Computed values

formula  space group  case  functional  remark  result
LiSiAsO5  P321  -  DFT-r2SCAN  -  modulus of rigidity 81 GPa; E-modulus 202 GPa
SiPN3  P2_1, no. 4  -  DFT-r2SCAN  -  theoretical E_g^dir 5.02 eV
Mo2AlSi3  P3_112, no. 151  -  DFT-r2SCAN  -  modulus of rigidity 156 GPa; E-modulus 375 GPa
VOF (vanadium(III) oxyfluoride)  I4/m, no. 87  temperature: 300  Boltzmann equation in the hybrid HSE06  without scattering by spins, k-mesh untested  average lattice thermal conductivity at room temperature from the Boltzmann transport equation (HSE06) 13.43 W/m-K; phonon thermal conductivity κ_ph at room temperature in the direction of poorest heat conduction, calculated with HSE06 7.47 W/m-K; ratio of the largest to the smallest principal lattice thermal conductivity at room temperature calculated with the HSE06 hybrid functional 3.4